| Crystal | Symmetry | Case | Method | Remark | Result |
|---|---|---|---|---|---|
| BaGe | Cmcm | - | r2SCAN+rVV10 | - | net magnetization 0.00 μB per atom |
| BiSn₂Ca₅ | I4/mcm | (001) surface | DFT (r2SCAN) | - | r2SCAN E_ads(NH₃, molecular) -0.92 eV |
| SrNb2O6 | P21/c | gap: HSE06, wavelength: 589, thickness: 500 | r2SCAN with independent particles and HSE06's gap, at 589 nm | - | real part of the refractive index at 589 nm (provided the direct gap exceeds the photon energy) 2.19; birefringence at 589 nm (if below the direct band gap) 0.122 |
| InSr₃As₃ | Cmce | elements: metals | DFT (r2SCAN) | another defect is cheaper | minimum anti-site pair energy 2.25 eV |